- Hf₉AlSi₄ [No. 140]: r2SCAN meta-GGA bulk modulus 141 GPa
- Nb₃MoN₆ [No. 26]: r2SCAN meta-GGA shear modulus 188 GPa, Young's modulus 474 GPa
- Hf2Bi [C2/m]: r2SCAN meta-GGA density 13.34 g/cm³, energy above competing phases -27 meV/atom, cohesive energy 5.21 eV/atom, states at Fermi level 0.39 per eV per atom
- cadmium carbodiimide [No. 166]: G0W0 with spin-orbit coupling calculated band gap 4.17 eV
- La₁₀Zn₆O₂₁ [No. 46]: r²SCAN+U density 6.80 g/cm³, energy above competing phases 56 meV/atom
- LiSr₄B₃N₆ [No. 229]: DFT (PBEsol) energy of formation -1.15 eV per atom
- In₂GaAs₃ [No. 119]: r2SCAN meta-GGA volume 26.5 Å³ per atom
- KBa2IrO6 [P21/c]: r2SCAN meta-GGA energy of formation -1.90 eV per atom
- TaNbC [No. 62], neutral C monovacancy (V_C), C-rich limit: r2SCAN meta-GGA defect formation energy 3.29 eV
- chalcopyrite-ordered In₀.₅Ga₀.₅As: r²SCAN+rVV10 volume 25.2 Å³ per atom
- LiAlSi₂C₃ [No. 194]: r2SCAN meta-GGA volume 10.5 Å³ per atom
- ZnAl32Sn15Te16 [P-4]: HSEsol energy of formation -0.13 eV per atom
- CdIn₂SiP₄ (102) [No. 121]: r²SCAN+rVV10 surface energy 0.90 J/m²
- CuZr₂N₃ (0001) [No. 194]: r2SCAN meta-GGA (remark: may be polar) surface energy 1.70 J/m²
- Ni₈Cu₃ZnGa₂Ge₅ [No. 6]: r2SCAN meta-GGA energy of formation -0.22 eV per atom
- Ni₃Nb₇O₂₀ [No. 8]: r2SCAN meta-GGA calculated band gap 0.00 eV
- Hg₁₀GeTcSe₄S₈ [No. 7]: r²SCAN+rVV10 density 7.45 g/cm³, energy above competing phases 182 meV/atom, cohesive energy 2.36 eV/atom
- MgFeIr₂ [No. 123]: r2SCAN meta-GGA energy of formation -0.31 eV per atom
- WTe₃O₁₂ (11̄1) [No. 2]: r2SCAN meta-GGA (remark: may be polar) surface energy 1.25 J/m²
- ordered In₀.₇₅Al₀.₂₅P [No. 215]: the study of doping limits (r²SCAN, against HSE06's band edges) n-type doping limit below the conduction-band bottom -0.45 eV, p-type doping limit above the valence-band top -0.15 eV, lower doping limit -0.45 eV
- Ti₂CrSi₆ [No. 21]: r2SCAN meta-GGA bulk modulus 155 GPa
- ordered WSe₀.₂₅S₁.₇₅ [No. 186]: r2SCAN meta-GGA volume 19.5 Å³ per atom
- Se₂S (100) [No. 5]: r2SCAN meta-GGA ionization potential 5.50 eV
- Mn₂FeN₃ (0001) [No. 194]: r2SCAN meta-GGA (remark: on (0001), O next to Mn, H to Mn and N) barrier to splitting adsorbed H2O in r2SCAN 0.20 eV